We ran hybrid DFT (HSE06) on Zr<sub>4</sub>ReO<sub>3</sub>(PO<sub>4</sub>)(P<sub>2</sub>O<sub>7</sub>)<sub>3</sub> in P1 and found that its calculated direct band gap is 2.85 eV.